Relaxed structures from a DFT study of O on P's site at the P core of the 30° Shockley partial in InP (F-43m)

They can include metastable forms and reference structures, such as a clean host or a free molecule. Learned potentials proposed many of the starting structures, and made any amorphous part.

The defect in the dipole's cell (In288OP287, charge -1), relaxed in r2SCAN:
576
Lattice="22.3452 -20.4671 0.9988 21.172 20.4671 -0.9253 0 0 16.707" pbc="T T T"
P 13.012 9.789 -0.407
In 27.55 7.231 -0.256
P 27.521 9.789 -0.255
In 15.439 10.63 -0.276
In 29.913 10.676 -0.343
P 17.885 6.375 -0.231
P 25.144 6.377 -0.196
In 20.305 7.219 -0.195
P 20.286 9.777 -0.206
In 22.701 10.63 -0.201
P 15.471 13.192 -0.247
P 22.711 13.186 -0.158
In 17.896 14.042 -0.169
In 25.12 14.046 -0.193
In 25.213 3.82 -0.138
P 17.972 16.6 -0.072
P 25.154 16.597 -0.103
In 20.399 17.468 -0.05
P 13.302 -0.462 0.064
In 27.995 -2.982 0.232
In 13.491 -3.002 0.27
P 30.531 -7.235 0.391
P 32.977 -3.742 0.368
In 11.144 -6.41 0.452
In 32.951 -6.324 0.484
P 11.123 -3.874 0.453
P 8.742 -7.249 0.627
In 6.37 -2.965 0.779
In 35.419 -2.927 0.852
P 6.525 -0.425 0.923
In 4.165 0.437 0.966
P 42.972 -0.441 1.108
In 40.578 0.423 1.174
P 35.623 -0.394 1.285
P 4.443 2.983 1.254
In 6.92 3.743 1.321
P 6.946 6.328 1.422
In 35.927 3.891 1.52
P 35.968 6.443 1.557
In 9.367 7.191 1.617
P 11.887 2.92 1.743
P 33.522 3.129 1.689
In 31.145 7.3 1.701
P 31.127 9.847 1.728
In 11.798 10.668 1.663
P 9.77 -0.545 1.755
P 14.245 6.379 1.765
P 28.762 6.391 1.826
In 16.666 7.224 1.85
P 16.657 9.785 1.824
In 26.311 10.628 1.842
P 19.166 2.97 1.944
In 14.284 3.817 1.851
In 28.823 3.83 1.886
P 21.518 6.369 1.901
In 23.93 7.219 1.892
P 23.902 9.775 1.885
In 19.077 10.632 1.881
P 19.098 13.191 1.923
P 26.305 13.18 1.884
In 21.515 14.047 1.939
P 31.264 -0.453 1.976
P 26.424 2.969 1.953
In 21.581 3.813 1.962
P 21.576 16.605 2.036
In 23.991 17.476 2.006
P 16.868 -0.426 2.121
P 24.167 -0.446 2.099
In 12.052 0.371 2.148
In 19.282 0.417 2.099
In 26.568 0.414 2.066
P 19.538 -17.483 2.302
In 21.949 -16.625 2.257
P 22.013 -14.065 2.339
In 24.432 -13.219 2.345
P 19.581 -7.239 2.348
In 21.993 -6.395 2.333
P 21.923 -3.84 2.251
In 17.068 -2.976 2.275
In 24.337 -2.997 2.263
In 33.509 0.661 2.334
In 17.201 -13.191 2.398
P 24.45 -10.658 2.372
P 17.201 -10.637 2.42
In 19.61 -9.794 2.373
In 26.874 -9.821 2.418
P 26.86 -7.259 2.383
In 14.736 -6.385 2.429
P 14.675 -3.831 2.376
P 29.233 -3.842 2.353
In 31.653 -2.952 2.392
In 12.36 -9.768 2.545
In 29.281 -6.401 2.458
In 9.902 -2.937 2.523
P 31.731 -10.695 2.562
P 12.326 -7.211 2.563
P 34.166 -7.221 2.6
In 7.532 -6.424 2.73
In 36.601 -6.4 2.829
P 7.55 -3.889 2.813
P 36.662 -3.839 2.922
In 39.111 -3.008 3.022
In 7.846 0.401 3.04
P 3.016 -0.432 3.085
P 39.375 -0.458 3.244
In 0.621 0.429 3.157
In 36.984 0.376 3.355
P 8.115 2.939 3.46
P 37.101 2.962 3.572
P 10.585 6.313 3.735
In 34.769 7.287 3.656
In 10.572 3.724 3.757
In 32.379 3.99 3.804
P 32.343 6.52 3.793
In 12.999 7.212 3.832
P 13.009 9.788 3.773
In 29.923 10.66 3.834
P 17.887 6.372 3.95
In 27.553 7.235 3.917
P 27.522 9.789 3.921
In 15.434 10.637 3.901
P 15.46 13.201 3.931
P 15.524 2.968 3.968
P 30.034 2.969 3.961
In 17.945 3.814 4.024
In 25.21 3.817 4.034
P 25.148 6.374 3.977
In 20.305 7.219 3.985
P 20.286 9.777 3.971
In 22.7 10.63 3.977
P 22.712 13.188 4.02
In 17.886 14.043 4.013
In 25.121 14.047 3.985
In 30.12 0.388 4.103
P 22.806 2.965 4.057
P 17.95 16.601 4.118
P 25.172 16.606 4.079
In 20.373 17.467 4.132
P 27.729 -0.454 4.191
P 20.549 -0.439 4.173
In 15.635 0.417 4.21
In 22.95 0.411 4.171
P 23.147 -17.478 4.341
In 25.574 -16.624 4.341
In 20.705 -2.99 4.329
P 13.211 -0.431 4.329
In 18.323 -16.63 4.398
P 25.641 -14.064 4.437
In 20.802 -13.213 4.432
P 23.209 -7.248 4.429
In 18.368 -6.392 4.434
P 25.563 -3.853 4.37
P 18.303 -3.838 4.352
In 27.982 -2.997 4.415
P 18.392 -14.066 4.472
In 28.074 -13.238 4.495
P 20.815 -10.652 4.459
P 28.1 -10.667 4.516
In 15.996 -9.794 4.516
In 23.231 -9.807 4.456
P 15.965 -7.243 4.496
In 25.63 -6.41 4.459
P 32.992 -3.729 4.542
In 13.452 -2.976 4.458
P 13.589 -10.634 4.599
In 30.523 -9.802 4.628
P 30.536 -7.227 4.567
In 11.108 -6.344 4.659
In 32.956 -6.314 4.658
P 11.041 -3.769 4.671
P 8.732 -7.261 4.804
In 6.414 -3.012 4.933
In 35.461 -2.968 5.023
P 6.645 -0.454 5.123
In 33.595 0.656 5.133
In 4.243 0.433 5.179
P 42.903 -0.44 5.293
In 40.51 0.426 5.374
P 4.435 2.988 5.436
P 35.843 -0.468 5.489
In 6.871 3.836 5.509
P 6.93 6.394 5.61
In 35.953 3.901 5.676
P 35.974 6.452 5.733
In 9.366 7.207 5.791
In 11.798 10.676 5.84
P 11.835 2.886 5.927
P 33.565 3.108 5.862
P 14.229 6.358 5.943
In 31.137 7.296 5.902
P 31.127 9.837 5.913
In 14.265 3.79 6.028
In 28.81 3.828 6.029
P 28.754 6.388 6
In 16.654 7.214 6.024
P 16.649 9.776 5.997
In 26.31 10.62 6.019
P 19.188 2.972 6.121
P 26.413 2.966 6.127
In 21.598 3.817 6.14
P 21.526 6.372 6.077
In 23.937 7.218 6.066
P 23.902 9.773 6.061
In 19.071 10.624 6.057
P 19.094 13.183 6.096
P 26.299 13.172 6.065
In 21.509 14.043 6.114
P 31.467 -0.381 6.179
P 21.568 16.6 6.206
In 23.977 17.475 6.176
P 24.135 -0.451 6.285
P 16.965 -0.439 6.252
In 19.355 0.42 6.251
In 26.527 0.411 6.263
In 21.933 -16.62 6.433
P 21.919 -3.843 6.431
In 17.095 -2.99 6.434
In 24.333 -3.002 6.443
P 19.52 -17.48 6.478
P 22.008 -14.061 6.516
In 24.426 -13.208 6.523
P 24.451 -10.648 6.549
P 19.578 -7.239 6.527
In 21.991 -6.398 6.513
P 14.707 -3.862 6.504
P 29.259 -3.817 6.527
In 12.091 0.388 6.52
In 17.209 -13.19 6.573
P 17.202 -10.636 6.6
In 19.611 -9.795 6.552
In 26.877 -9.811 6.596
P 26.869 -7.247 6.559
In 14.754 -6.413 6.589
In 29.292 -6.382 6.635
In 31.682 -2.906 6.568
P 31.732 -10.683 6.739
In 12.374 -9.824 6.695
P 12.357 -7.279 6.681
P 34.165 -7.216 6.777
In 7.529 -6.452 6.912
In 9.925 -3.102 6.896
In 36.599 -6.4 7.019
P 7.527 -3.91 7.016
P 36.651 -3.841 7.131
In 39.092 -2.99 7.214
P 2.982 -0.431 7.234
In 0.597 0.434 7.305
In 7.659 0.445 7.3
P 39.324 -0.437 7.469
In 36.929 0.457 7.608
P 8.085 2.965 7.613
P 9.923 -0.631 7.732
P 37.102 3.014 7.762
In 34.761 7.281 7.839
In 10.56 3.736 7.949
P 10.576 6.32 7.909
P 13.007 9.789 7.948
In 32.363 3.904 7.955
P 32.35 6.458 7.964
In 12.995 7.214 8.009
In 29.909 10.641 8.015
P 15.553 2.972 8.135
P 29.995 2.999 8.128
P 17.894 6.385 8.123
In 27.548 7.217 8.098
P 20.285 9.78 8.148
P 27.514 9.772 8.099
In 15.436 10.63 8.08
P 15.469 13.193 8.108
In 30.17 0.451 8.209
P 22.809 2.963 8.241
In 17.964 3.832 8.192
In 25.215 3.815 8.216
P 25.142 6.37 8.158
In 20.312 7.225 8.16
In 22.699 10.628 8.154
P 22.701 13.183 8.197
In 17.894 14.043 8.188
In 25.109 14.036 8.163
P 27.775 -0.438 8.338
P 17.967 16.601 8.286
P 25.132 16.589 8.253
In 20.392 17.47 8.314
P 13.52 -0.489 8.444
P 20.533 -0.436 8.377
In 15.853 0.436 8.358
In 22.936 0.409 8.367
P 23.133 -17.475 8.515
In 25.556 -16.615 8.52
P 18.298 -3.838 8.535
P 25.573 -3.846 8.546
In 20.702 -2.989 8.51
In 18.337 -16.619 8.587
P 25.633 -14.057 8.614
In 20.807 -13.21 8.614
P 20.82 -10.649 8.638
In 23.236 -9.805 8.638
P 23.214 -7.246 8.607
In 18.363 -6.394 8.616
In 25.636 -6.406 8.637
In 13.548 -3.042 8.617
In 27.992 -2.983 8.584
P 18.396 -14.058 8.654
In 28.061 -13.219 8.693
P 28.094 -10.654 8.702
In 15.986 -9.801 8.696
P 15.958 -7.246 8.68
P 30.531 -7.227 8.746
P 32.978 -3.739 8.723
P 13.574 -10.631 8.793
In 30.521 -9.802 8.809
In 11.178 -6.57 8.822
In 32.952 -6.32 8.838
P 11.228 -4.057 8.82
P 8.74 -7.288 8.979
In 6.352 -3.01 9.112
In 35.42 -2.924 9.206
P 6.4 -0.453 9.301
In 4.068 0.46 9.383
P 42.969 -0.441 9.488
In 40.575 0.424 9.54
P 35.625 -0.391 9.637
P 4.41 2.999 9.614
In 6.864 3.819 9.696
P 6.926 6.379 9.794
In 35.928 3.89 9.875
P 35.968 6.443 9.915
P 9.977 -0.643 9.975
P 33.522 3.129 10.044
In 9.363 7.199 9.975
In 11.796 10.669 10.019
P 11.891 2.917 10.072
P 14.245 6.38 10.114
In 31.144 7.291 10.059
P 31.129 9.837 10.091
In 14.297 3.82 10.19
In 28.823 3.826 10.242
P 28.76 6.387 10.183
In 16.668 7.226 10.202
In 23.935 7.222 10.247
P 16.657 9.785 10.178
P 23.906 9.778 10.239
In 19.077 10.633 10.237
In 26.314 10.629 10.195
P 26.312 13.182 10.234
P 31.262 -0.453 10.33
P 19.179 2.973 10.302
P 26.423 2.967 10.31
In 21.592 3.819 10.318
P 21.524 6.374 10.256
P 19.099 13.192 10.279
In 21.516 14.047 10.298
In 12.25 0.397 10.445
In 26.567 0.412 10.422
P 21.578 16.604 10.395
In 23.992 17.477 10.371
P 16.948 -0.433 10.508
P 24.166 -0.446 10.459
In 19.343 0.422 10.471
In 21.944 -16.623 10.622
P 21.924 -3.84 10.608
In 17.11 -2.985 10.628
In 24.338 -2.998 10.618
P 19.533 -17.482 10.661
P 22.01 -14.063 10.698
In 24.429 -13.218 10.713
P 24.448 -10.657 10.732
In 19.61 -9.796 10.728
P 26.858 -7.258 10.743
P 19.582 -7.239 10.704
In 21.994 -6.396 10.688
P 14.726 -3.865 10.719
P 29.23 -3.841 10.707
In 31.651 -2.951 10.746
In 33.509 0.661 10.686
In 17.201 -13.193 10.753
P 17.2 -10.638 10.778
In 26.873 -9.821 10.788
In 14.757 -6.416 10.782
In 29.278 -6.399 10.815
In 9.974 -3.105 10.802
P 31.729 -10.689 10.918
In 12.375 -9.818 10.915
P 12.359 -7.272 10.948
P 34.165 -7.22 10.955
In 7.54 -6.43 11.076
P 7.571 -3.886 11.144
In 36.6 -6.4 11.185
In 7.841 0.378 11.247
P 36.66 -3.839 11.278
In 39.108 -3.009 11.381
P 3.016 -0.437 11.511
In 0.621 0.429 11.546
P 39.37 -0.459 11.605
In 36.98 0.376 11.712
P 8.144 2.9 11.749
P 37.099 2.962 11.929
In 34.772 7.281 12.022
In 10.589 3.709 12.109
P 10.586 6.298 12.081
P 13.008 9.78 12.126
In 32.379 3.99 12.16
P 32.344 6.519 12.151
In 12.999 7.203 12.187
In 29.925 10.675 12.191
P 15.52 2.965 12.315
P 30.034 2.969 12.317
P 17.887 6.372 12.302
P 25.151 6.38 12.333
In 20.306 7.221 12.34
In 27.555 7.243 12.273
P 20.291 9.78 12.325
P 27.527 9.799 12.276
In 15.432 10.633 12.257
In 22.706 10.636 12.332
P 15.459 13.197 12.285
In 25.14 14.058 12.34
P 22.809 2.968 12.415
In 17.944 3.814 12.375
In 25.212 3.822 12.39
P 22.727 13.194 12.374
In 17.885 14.04 12.369
P 25.211 16.615 12.423
P 27.728 -0.453 12.548
In 22.959 0.415 12.539
In 30.119 0.388 12.458
P 17.951 16.598 12.474
In 20.375 17.463 12.492
P 13.245 -0.458 12.64
P 20.562 -0.437 12.559
In 15.663 0.419 12.559
P 23.148 -17.477 12.705
In 25.578 -16.63 12.725
P 25.562 -3.851 12.728
P 18.311 -3.839 12.723
In 20.712 -2.99 12.692
In 18.321 -16.629 12.758
P 18.39 -14.065 12.83
P 25.641 -14.069 12.805
In 20.8 -13.211 12.791
P 20.813 -10.65 12.816
In 23.229 -9.806 12.815
P 23.207 -7.247 12.787
In 18.374 -6.393 12.795
In 25.628 -6.408 12.817
In 13.496 -3.002 12.776
In 27.981 -2.996 12.771
In 28.076 -13.251 12.896
P 28.1 -10.678 12.887
In 15.998 -9.795 12.878
P 15.971 -7.244 12.866
P 30.534 -7.229 12.922
P 32.99 -3.731 12.896
P 13.595 -10.641 12.982
In 30.521 -9.805 12.988
In 11.121 -6.354 13.01
In 32.953 -6.316 13.013
P 11.085 -3.775 12.989
P 8.737 -7.239 13.16
In 6.451 -2.967 13.271
In 35.457 -2.97 13.378
P 6.854 -0.444 13.49
In 4.399 0.4 13.549
In 33.592 0.654 13.486
P 42.892 -0.445 13.663
In 40.503 0.427 13.735
P 35.838 -0.47 13.843
P 4.483 2.963 13.791
In 6.952 3.71 13.891
In 35.952 3.9 14.034
P 6.959 6.303 13.975
P 35.976 6.45 14.097
In 9.371 7.188 14.144
P 33.564 3.106 14.217
In 11.796 10.668 14.193
P 11.796 2.816 14.271
P 14.216 6.323 14.293
In 31.139 7.309 14.256
P 31.127 9.852 14.269
In 14.23 3.742 14.377
In 28.812 3.835 14.383
P 21.529 6.377 14.431
P 28.757 6.395 14.355
In 16.641 7.195 14.376
In 23.941 7.231 14.421
P 16.646 9.762 14.351
P 23.918 9.79 14.415
In 19.068 10.618 14.41
In 26.328 10.654 14.373
P 19.099 13.179 14.449
P 26.339 13.213 14.418
P 31.466 -0.382 14.533
P 19.18 2.974 14.476
P 26.415 2.97 14.482
In 21.593 3.82 14.494
In 21.516 14.041 14.466
In 24.003 17.473 14.522
P 16.925 -0.434 14.633
P 24.14 -0.448 14.65
In 19.326 0.421 14.62
In 26.531 0.415 14.622
P 21.587 16.599 14.555
In 11.896 0.258 14.729
P 19.521 -17.481 14.835
In 21.935 -16.621 14.795
P 21.92 -3.841 14.795
In 17.082 -2.986 14.794
In 24.333 -2.999 14.801
P 22.006 -14.061 14.873
In 17.207 -13.187 14.931
In 24.424 -13.211 14.886
P 24.45 -10.65 14.905
In 19.611 -9.792 14.909
P 19.579 -7.237 14.889
P 26.869 -7.249 14.916
In 14.749 -6.393 14.949
In 21.991 -6.396 14.87
P 14.689 -3.842 14.877
P 29.258 -3.819 14.881
In 31.681 -2.908 14.922
P 17.202 -10.633 14.963
In 26.877 -9.813 14.959
In 29.291 -6.384 14.99
O 10.013 -0.722 14.983
P 31.732 -10.699 15.091
In 12.368 -9.79 15.063
P 12.347 -7.239 15.06
P 34.162 -7.222 15.13
In 9.966 -2.86 15.13
In 7.567 -6.361 15.27
In 36.597 -6.404 15.373
P 7.591 -3.801 15.368
P 36.649 -3.845 15.484
In 39.09 -2.994 15.567
P 3.025 -0.437 15.554
In 0.634 0.433 15.645
P 39.314 -0.441 15.823
In 8.215 0.2 15.761
In 36.922 0.455 15.963
P 8.214 2.816 15.984
P 37.102 3.011 16.117
In 34.758 7.294 16.195
In 10.604 3.747 16.319
In 32.364 3.908 16.308
P 10.595 6.323 16.26
P 32.351 6.463 16.315
In 13.008 7.214 16.361
P 15.521 2.966 16.49
P 29.997 3.002 16.481
In 17.938 3.818 16.544
In 30.174 0.454 16.563
P 22.806 2.966 16.593
P 20.518 -0.435 16.735
P 27.78 -0.437 16.693
In 15.683 0.416 16.691
In 22.924 0.411 16.723
P 23.157 -17.477 16.865
In 18.335 -16.62 16.941
In 25.59 -16.632 16.869
P 18.282 -3.831 16.898
P 25.576 -3.844 16.901
In 20.689 -2.987 16.867
P 18.396 -14.059 17.008
P 25.645 -14.071 16.962
In 28.083 -13.255 17.038
In 20.805 -13.209 16.968
P 20.82 -10.649 16.992
In 23.235 -9.803 16.991
P 15.948 -7.23 17.042
P 23.216 -7.245 16.961
In 18.356 -6.387 16.973
In 25.636 -6.403 16.99
P 28.101 -10.681 17.05
In 15.982 -9.785 17.053
P 13.571 -10.616 17.151
In 30.522 -9.812 17.159
